Simulation summary

monoclinic SnAgSr2 (space group P21/m); PBEsol; frequency of the lowest Γ-point optical mode (negative values denote imaginary frequencies): 51.71 1/cm
trigonal In2Te3 (indium(III) telluride) (space group P3m1); HSE06+D3(BJ); electronic density of states near the Fermi level (within about 0.2 eV): 0.224 states/eV per atom
rhombohedral SnC (tin carbide) (space group R3m); PBEsol+D3(BJ) (remark: doubtful: it includes the strain energy of another functional's geometry); ΔH_f: 0.7 eV atom⁻¹
hexagonal gadolinium oxide, +1.5% equibiaxial strain in (10-10), other strain components zero; HSE06; net spin moment: 2.8 μB per atom
orthorhombic SiSe2 (silicon diselenide) (space group C2221); PBEsol+D3(BJ); calculated smallest direct gap: 1.768 eV
orthorhombic In3Ti5 (space group Cmmm); optB88-vdW; electronic density of states near the Fermi level (within about 0.2 eV): 1.194 states/eV per atom
Al2Ga2S5Se (space group C2); SCAN+rVV10; calculated smallest direct gap: 1.753 eV
cubic HgPtVLi (space group F-43m); HSE06; calculated smallest direct gap: 0.824 eV; Voigt–Reuss–Hill shear modulus: 33.69 GPa; polycrystalline Young's modulus (Hill): 93.90 GPa; c11: 169.2 GPa; c12: 136.0 GPa; c44: 53.90 GPa
TiMn2S6 (space group C2/m); PBEsol+DMFT; long-time d-shell moment in the paramagnet (maximum over sites): 2.779 μB; largest instantaneous d-shell magnetic moment: 3.078 μB
orthorhombic PdCo3 (space group Pmmn); HSE06; volume per atom: 13 Å^3/atom
tetragonal TaCs2SBr5 (space group I4mm); HSE06; a: 7.634 Å; unit-cell parameter c: 11.34 Å; theoretical density: 4.413 g cm⁻³; average distance from each atom to its closest neighbor: 2.784 Å
cubic Mn2Sc (space group Fd-3m); PET-OMat-S (machine-learned potential); c11: 138.5 GPa; c12: 103.2 GPa; c44: -10.14 GPa